With r2SCAN meta-GGA, we obtain for Sc$_2$TiO$_5$ (P1, triclinic) a formation energy of -3.68 eV/atom. With r2SCAN+U, we obtain for a neutral vacant oxygen site in jarosite (KFe$_3$(SO$_4$)$_2$(OH)$_6$) a vacancy-induced Δμ$_{tot}$ of 0.00 Bohr magnetons.